Calculated properties

Calculations on Sr₂La₂O₅ (strontium lanthanum oxide) (No. 12) with r2SCAN yield a theoretical density of 5.70 g/cm³, a ΔE vs. competing phases of 44 meV/atom and an atomisation energy per atom of 6.18 eV atom⁻¹.
Calculations on CuAl₃O₆ (copper aluminum oxide) (No. 2) with r2SCAN yield a theoretical density of 4.49 g/cm³, a ΔE vs. competing phases of 90 meV/atom and an atomisation energy per atom of 5.72 eV atom⁻¹.
Calculations on LiCu₃MnTeO₆ (No. 5) with r²SCAN+U yield a theoretical density of 5.40 g/cm³ and a ΔE vs. competing phases of 11 meV/atom.
Calculations on Cu₅Si₃ (copper silicide) (No. 139) with r2SCAN yield a theoretical density of 6.90 g/cm³, a ΔE vs. competing phases of 164 meV/atom, an atomisation energy per atom of 4.08 eV atom⁻¹ and an electronic DOS g(E_F) of 0.31 per eV per atom.
Calculations on FePtSi₂ (iron platinum silicide) (No. 14) with r2SCAN yield a theoretical density of 9.59 g/cm³, an atomisation energy per atom of 5.38 eV atom⁻¹ and an electronic DOS g(E_F) of 0.073 per eV per atom.
In experiments on NbN (fcc, Fm-3m), the density is 8.47 g/cm³. In experiments on NbN (phase not stated), the cohesive energy is 347 kcal/mol. Calculations on hexagonal epsilon-NbN with r2SCAN yield a theoretical density of 8.17 g/cm³, a ΔE vs. competing phases of 246 meV/atom, an atomisation energy per atom of 6.70 eV atom⁻¹ and an electronic DOS g(E_F) of 0.65 per eV per atom.
Calculations on Al₅BiP₄ (aluminum bismuth phosphide) (No. 9) with r²SCAN+rVV10 yield a theoretical density of 3.49 g/cm³, a ΔE vs. competing phases of 60 meV/atom and an atomisation energy per atom of 4.07 eV atom⁻¹.
Calculations on Tl₅Te₂Cl (No. 140) with r²SCAN+rVV10 yield a theoretical density of 8.51 g/cm³, a ΔE vs. competing phases of 8 meV/atom and an atomisation energy per atom of 2.81 eV atom⁻¹.
Measurements on FeOCl (Pmmn) find a density of 3.606 g/cm³ (single crystal, X-ray density). Calculations on FeOCl (No. 29) with r²SCAN+U yield a theoretical density of 2.78 g/cm³ and a ΔE vs. competing phases of 83 meV/atom.
With r2SCAN, we obtain for HgIn2GeAs4 (Pmn21) a theoretical density of 6.18 g/cm³, a ΔE vs. competing phases of 38 meV/atom, an atomisation energy per atom of 2.76 eV atom⁻¹ and an electronic DOS g(E_F) of 0.00 per eV per atom.
Calculations on Ni₂Al₂O₅ (nickel aluminum oxide) (No. 51) with r²SCAN+U+rVV10 yield a theoretical density of 4.97 g/cm³ and a ΔE vs. competing phases of 23 meV/atom.
Calculations on SrLa₃SbSe₄ (No. 15) with r2SCAN yield a theoretical density of 5.97 g/cm³, a ΔE vs. competing phases of 39 meV/atom and an atomisation energy per atom of 5.05 eV atom⁻¹.
Calculations on TlAuHfO5 (P4212) with r2SCAN yield a theoretical density of 11.49 g/cm³ and an atomisation energy per atom of 4.88 eV atom⁻¹.
With r2SCAN, we obtain for Rb2Ti2C9S4 (P-3m1) a theoretical density of 2.64 g/cm³, a ΔE vs. competing phases of 71 meV/atom, an atomisation energy per atom of 6.07 eV atom⁻¹ and an electronic DOS g(E_F) of 0.28 per eV per atom.
With r2SCAN, we obtain for Mg₅TiO₆ (magnesium titanium oxide) (No. 164) a theoretical density of 3.90 g/cm³, a ΔE vs. competing phases of 59 meV/atom and an atomisation energy per atom of 5.41 eV atom⁻¹.
Calculations on intermetallic Ca₂CuIn (No. 8) with r2SCAN yield a theoretical density of 4.15 g/cm³, a ΔE vs. competing phases of 53 meV/atom, an atomisation energy per atom of 2.94 eV atom⁻¹ and an electronic DOS g(E_F) of 0.43 per eV per atom.
With r²SCAN+rVV10, we obtain for Y₂TiSnO₆ (yttrium titanium tin oxide) (No. 46) a theoretical density of 5.61 g/cm³, a ΔE vs. competing phases of 154 meV/atom and an atomisation energy per atom of 6.61 eV atom⁻¹.
Calculations on SrMoSiO₆ (No. 7) with r2SCAN yield a theoretical density of 3.79 g/cm³, a ΔE vs. competing phases of 46 meV/atom and an atomisation energy per atom of 6.05 eV atom⁻¹.
Calculations on MgBeO₂ (magnesium beryllium oxide) (No. 29) with r2SCAN yield a theoretical density of 3.23 g/cm³ and an atomisation energy per atom of 5.70 eV atom⁻¹.
With r2SCAN, we obtain for intermetallic ScZn₂Ga (No. 8) a theoretical density of 6.07 g/cm³, a ΔE vs. competing phases of 23 meV/atom, an atomisation energy per atom of 2.90 eV atom⁻¹ and an electronic DOS g(E_F) of 0.20 per eV per atom.
With r2SCAN, we obtain for SrMg2Ge (P63/mmc) a theoretical density of 3.29 g/cm³, a ΔE vs. competing phases of 249 meV/atom, an atomisation energy per atom of 2.51 eV atom⁻¹ and an electronic DOS g(E_F) of 0.18 per eV per atom.
Calculations on MnFe₂IrB₂ (manganese iron iridium boride) (No. 109) with r2SCAN yield a theoretical density of 10.43 g/cm³, a ΔE vs. competing phases of 102 meV/atom, an atomisation energy per atom of 5.59 eV atom⁻¹ and an electronic DOS g(E_F) of 0.62 per eV per atom.
With r2SCAN, we obtain for Nb₅Si₂ (niobium silicide) (No. 127) a theoretical density of 7.39 g/cm³, a ΔE vs. competing phases of 57 meV/atom, an atomisation energy per atom of 6.43 eV atom⁻¹ and an electronic DOS g(E_F) of 0.56 per eV per atom.
Calculations on intermetallic TiIn (No. 123) with PBEsol yield a theoretical density of 7.33 g/cm³, a ΔE vs. competing phases of -27 meV/atom and an electronic DOS g(E_F) of 0.79 per eV per atom.